{"compound": "Cu (copper)", "system": "substitutional Mn atom (MnCu)", "method": "PBEsol", "remark": "this method missed its lab check", "ΔE^f (hydrostatic, ΔV/V0 = -1.5%) [meV]": 36, "ΔE^f (hydrostatic, ΔV/V0 = +1.5%) [meV]": -35, "ΔEf at -2% biaxial strain in the (111) plane [meV]": 58, "ΔEf at +2% biaxial strain in the (111) plane [meV]": -60, "formation energy relative to the unstrained crystal at -1% strain under [100] uniaxial stress [meV]": 3, "formation energy relative to the unstrained crystal at +1% strain under [100] uniaxial stress [meV]": -5}
{"compound": "alpha-quartz silica", "space_group": "P3221, trigonal", "system": "H–O defect pair (H_i–O_i), in its lowest form at each charge", "method": "HSE06", "remark": "not checked against measurements", "variation in defect formation energy with Fermi level at the top of the valence band, charge state -1, isotropic volume change of -1.5% [meV]": 66, "variation in defect formation energy with Fermi level at the top of the valence band, charge state -1, isotropic volume change of +1.5% [meV]": -62, "strain-induced shift in formation energy under -2% in-plane biaxial strain on (001), q = -1, EF = E_VBM [meV]": 160, "strain-induced shift in formation energy under +2% in-plane biaxial strain on (001), q = -1, EF = E_VBM [meV]": -126, "ΔE_form (-1% strain, uniaxial stress ∥ [100], q = -1, EF at VBM, most stable orientation) [meV]": 8, "ΔE_form (+1% strain, uniaxial stress ∥ [100], q = -1, EF at VBM, most stable orientation) [meV]": -60}
{"compound": "zinc-blende SiGe", "space_group": "F-43m, cubic", "system": "H–H defect pair (H_i–H_i), an ordered alloy, in its lowest form at each charge", "method": "HSE06", "remark": "not checked against measurements", "formation energy change ΔE_form of the defect in charge state 0 for a -1.5% hydrostatic change in cell volume [meV]": 41, "formation energy change ΔE_form of the defect in charge state 0 for a +1.5% hydrostatic change in cell volume [meV]": -40, "ΔEf at -2% biaxial strain in the (001) plane, lowest-energy defect orientation, q = 0 [meV]": 73, "ΔEf at +2% biaxial strain in the (001) plane, lowest-energy defect orientation, q = 0 [meV]": -70, "change in defect formation energy at -1% strain under uniaxial stress along [110] for charge state 0, most favorable orientation [meV]": 16, "change in defect formation energy at +1% strain under uniaxial stress along [110] for charge state 0, most favorable orientation [meV]": -18}
{"compound": "m-hafnium oxide", "system": "substitutional Ca on the Hf site (CaHf), in its lowest form at each charge", "method": "HSE06", "remark": "not checked against measurements", "variation in defect formation energy with Fermi level at the top of the valence band, charge state -2, isotropic volume change of -1.5% [meV]": 184, "variation in defect formation energy with Fermi level at the top of the valence band, charge state -2, isotropic volume change of +1.5% [meV]": -166, "strain-induced shift in formation energy under -2% in-plane biaxial strain on (001), q = -2, EF = E_VBM [meV]": 487, "strain-induced shift in formation energy under +2% in-plane biaxial strain on (001), q = -2, EF = E_VBM [meV]": -408, "formation energy relative to the unstrained crystal at -1% strain under [100] uniaxial stress, charge -2, Fermi energy at the valence band edge [meV]": 127, "formation energy relative to the unstrained crystal at +1% strain under [100] uniaxial stress, charge -2, Fermi energy at the valence band edge [meV]": -130}
{"compound": "HfSiO4", "space_group": "I41/amd", "system": "vacancy of Hf next to a vacancy of O, in its lowest form at each charge", "method": "HSE06", "remark": "the supercell may bias an open shell's anisotropy; not checked against measurements", "variation in defect formation energy with Fermi level at the top of the valence band, charge state -3, isotropic volume change of -1.5% [meV]": 170, "variation in defect formation energy with Fermi level at the top of the valence band, charge state -3, isotropic volume change of +1.5% [meV]": -219, "strain-induced shift in formation energy under -2% in-plane biaxial strain on (001), q = -3, EF = E_VBM [meV]": 53, "strain-induced shift in formation energy under +2% in-plane biaxial strain on (001), q = -3, EF = E_VBM [meV]": -352, "ΔE_form (-1% strain, uniaxial stress ∥ [100], q = -3, EF at VBM, most stable orientation) [meV]": 16, "ΔE_form (+1% strain, uniaxial stress ∥ [100], q = -3, EF at VBM, most stable orientation) [meV]": -83}
{"compound": "ZnSe (zinc selenide)", "system": "H–H defect pair (H_i–H_i), in its lowest form at each charge", "method": "HSE06", "remark": "not checked against measurements", "formation energy change ΔE_form of the defect in charge state 0 for a -1.5% hydrostatic change in cell volume [meV]": 38, "formation energy change ΔE_form of the defect in charge state 0 for a +1.5% hydrostatic change in cell volume [meV]": -37, "ΔEf at -2% biaxial strain in the (001) plane, lowest-energy defect orientation, q = 0 [meV]": 46, "ΔEf at +2% biaxial strain in the (001) plane, lowest-energy defect orientation, q = 0 [meV]": -46, "change in defect formation energy at -1% strain under uniaxial stress along [110] for charge state 0, most favorable orientation [meV]": 9, "change in defect formation energy at +1% strain under uniaxial stress along [110] for charge state 0, most favorable orientation [meV]": -14}
{"compound": "C54 titanium disilicide", "system": "substitutional In on the Si site (InSi)", "method": "PBEsol", "remark": "not checked against measurements", "ΔE^f (hydrostatic, ΔV/V0 = -1.5%) [meV]": 151, "ΔE^f (hydrostatic, ΔV/V0 = +1.5%) [meV]": -146, "ΔEf at -2% biaxial strain in the (001) plane [meV]": 327, "ΔEf at +2% biaxial strain in the (001) plane [meV]": -301, "formation energy relative to the unstrained crystal at -1% strain under [100] uniaxial stress [meV]": 74, "formation energy relative to the unstrained crystal at +1% strain under [100] uniaxial stress [meV]": -74}
{"compound": "cubic indium oxide", "system": "Al–C defect pair (AlIn–CO), in its lowest form at each charge", "method": "HSE06", "remark": "not checked against measurements", "variation in defect formation energy with Fermi level at the top of the valence band, charge state +2, isotropic volume change of -1.5% [meV]": 141, "formation energy relative to the unstrained crystal at -2% biaxial strain in the (001) plane, most stable orientation, defect charge +2, Fermi energy at the valence band edge [meV]": -106, "formation energy relative to the unstrained crystal at +2% biaxial strain in the (001) plane, most stable orientation, defect charge +2, Fermi energy at the valence band edge [meV]": -354, "ΔE_form (-1% strain, uniaxial stress ∥ [110], q = +2, EF at VBM, most stable orientation) [meV]": -64, "ΔE_form (+1% strain, uniaxial stress ∥ [110], q = +2, EF at VBM, most stable orientation) [meV]": -88}
{"compound": "cubic boron arsenide", "space_group": "F-43m, cubic", "system": "substitutional Co on the B site (CoB), in its lowest form at each charge", "method": "HSE06", "remark": "not checked against measurements", "variation in defect formation energy with Fermi level at the top of the valence band, charge state -1, isotropic volume change of -1.5% [meV]": 178, "variation in defect formation energy with Fermi level at the top of the valence band, charge state -1, isotropic volume change of +1.5% [meV]": -175, "formation energy relative to the unstrained crystal at -2% biaxial strain in the (001) plane, most stable orientation, defect charge -1, Fermi energy at the valence band edge [meV]": 237, "formation energy relative to the unstrained crystal at +2% biaxial strain in the (001) plane, most stable orientation, defect charge -1, Fermi energy at the valence band edge [meV]": -562, "ΔE_form (-1% strain, uniaxial stress ∥ [110], q = -1, EF at VBM, most stable orientation) [meV]": 16, "ΔE_form (+1% strain, uniaxial stress ∥ [110], q = -1, EF at VBM, most stable orientation) [meV]": -138}
{"compound": "AlN (aluminum nitride)", "system": "Zn–H defect pair (Zn_Al–H_i), in its lowest form at each charge", "method": "HSE06", "remark": "not checked against measurements", "formation energy change ΔE_form of the defect in charge state 0 for a -1.5% hydrostatic change in cell volume [meV]": 167, "formation energy change ΔE_form of the defect in charge state 0 for a +1.5% hydrostatic change in cell volume [meV]": -164, "strain-induced shift in formation energy under -2% in-plane biaxial strain on (001), charge state q = 0 [meV]": 230, "strain-induced shift in formation energy under +2% in-plane biaxial strain on (001), charge state q = 0 [meV]": -227, "change in defect formation energy at -1% strain under uniaxial stress along [100] for charge state 0, most favorable orientation [meV]": 39, "change in defect formation energy at +1% strain under uniaxial stress along [100] for charge state 0, most favorable orientation [meV]": -42}
{"compound": "monoclinic InGaZnO4 (IGZO)", "space_group": "P2/m, monoclinic", "system": "Li–H defect pair (Li_Zn–H_i), with its cations ordered, in its lowest form at each charge", "method": "HSE06", "remark": "the supercell may bias an open shell's anisotropy; not checked against measurements", "variation in defect formation energy with Fermi level at the top of the valence band, charge state +1, isotropic volume change of -1.5% [meV]": 48, "variation in defect formation energy with Fermi level at the top of the valence band, charge state +1, isotropic volume change of +1.5% [meV]": -57, "strain-induced shift in formation energy under -2% in-plane biaxial strain on (001), q = +1, EF = E_VBM [meV]": -123, "strain-induced shift in formation energy under +2% in-plane biaxial strain on (001), q = +1, EF = E_VBM [meV]": 104, "formation energy relative to the unstrained crystal at -1% strain under [100] uniaxial stress, charge +1, Fermi energy at the valence band edge [meV]": -14, "formation energy relative to the unstrained crystal at +1% strain under [100] uniaxial stress, charge +1, Fermi energy at the valence band edge [meV]": 11}
{"compound": "Si (silicon)", "system": "As–Zn defect pair (AsSi–ZnSi), in its lowest form at each charge", "method": "HSE06", "variation in defect formation energy with Fermi level at the top of the valence band, charge state -1, isotropic volume change of -1.5% [meV]": 37, "variation in defect formation energy with Fermi level at the top of the valence band, charge state -1, isotropic volume change of +1.5% [meV]": -40, "formation energy relative to the unstrained crystal at -2% biaxial strain in the (001) plane, most stable orientation, defect charge -1, Fermi energy at the valence band edge [meV]": -43, "formation energy relative to the unstrained crystal at +2% biaxial strain in the (001) plane, most stable orientation, defect charge -1, Fermi energy at the valence band edge [meV]": -244, "ΔE_form (-1% strain, uniaxial stress ∥ [110], q = -1, EF at VBM, most stable orientation) [meV]": -62, "ΔE_form (+1% strain, uniaxial stress ∥ [110], q = -1, EF at VBM, most stable orientation) [meV]": -57}
{"compound": "zinc-blende InP", "space_group": "F-43m", "system": "vacancy of P next to interstitial H, in its lowest form at each charge", "method": "HSE06", "variation in defect formation energy with Fermi level at the top of the valence band, charge state +2, isotropic volume change of -1.5% [meV]": 83, "variation in defect formation energy with Fermi level at the top of the valence band, charge state +2, isotropic volume change of +1.5% [meV]": -94, "formation energy relative to the unstrained crystal at +2% biaxial strain in the (001) plane, most stable orientation, defect charge +2, Fermi energy at the valence band edge [meV]": 111, "ΔE_form (-1% strain, uniaxial stress ∥ [110], q = +2, EF at VBM, most stable orientation) [meV]": 118, "ΔE_form (+1% strain, uniaxial stress ∥ [110], q = +2, EF at VBM, most stable orientation) [meV]": 29}
{"compound": "MgO (magnesium oxide)", "system": "vacancy–H defect pair (Va_Mg–H_i), in its lowest form at each charge", "method": "HSE06", "remark": "the supercell may bias an open shell's anisotropy; not checked against measurements", "formation energy change ΔE_form of the defect in charge state 0 for a -1.5% hydrostatic change in cell volume [meV]": 30, "formation energy change ΔE_form of the defect in charge state 0 for a +1.5% hydrostatic change in cell volume [meV]": -36, "ΔEf at -2% biaxial strain in the (001) plane, lowest-energy defect orientation, q = 0 [meV]": -29, "ΔEf at +2% biaxial strain in the (001) plane, lowest-energy defect orientation, q = 0 [meV]": -179, "change in defect formation energy at -1% strain under uniaxial stress along [110] for charge state 0, most favorable orientation [meV]": -7, "change in defect formation energy at +1% strain under uniaxial stress along [110] for charge state 0, most favorable orientation [meV]": -43}
{"compound": "theta-Al2O3", "space_group": "C2/m", "system": "Si on Al's site next to a vacancy of O, in its lowest form at each charge", "method": "HSE06", "remark": "not checked against measurements", "variation in defect formation energy with Fermi level at the top of the valence band, charge state +1, isotropic volume change of -1.5% [meV]": -66, "variation in defect formation energy with Fermi level at the top of the valence band, charge state +1, isotropic volume change of +1.5% [meV]": 57, "strain-induced shift in formation energy under -2% in-plane biaxial strain on (001), q = +1, EF = E_VBM [meV]": -157, "strain-induced shift in formation energy under +2% in-plane biaxial strain on (001), q = +1, EF = E_VBM [meV]": 107, "formation energy relative to the unstrained crystal at -1% strain under [100] uniaxial stress, charge +1, Fermi energy at the valence band edge [meV]": 50, "formation energy relative to the unstrained crystal at +1% strain under [100] uniaxial stress, charge +1, Fermi energy at the valence band edge [meV]": -60}
{"compound": "GaN (gallium nitride)", "system": "substitutional Li on the Ga site (LiGa), in its lowest form at each charge", "method": "HSE06", "remark": "not checked against measurements", "formation energy change ΔE_form of the defect in charge state 0 for a -1.5% hydrostatic change in cell volume [meV]": 62, "formation energy change ΔE_form of the defect in charge state 0 for a +1.5% hydrostatic change in cell volume [meV]": -72, "strain-induced shift in formation energy under -2% in-plane biaxial strain on (001), charge state q = 0 [meV]": 132, "strain-induced shift in formation energy under +2% in-plane biaxial strain on (001), charge state q = 0 [meV]": -216, "change in defect formation energy at -1% strain under uniaxial stress along [100] for charge state 0, most favorable orientation [meV]": 11, "change in defect formation energy at +1% strain under uniaxial stress along [100] for charge state 0, most favorable orientation [meV]": -56}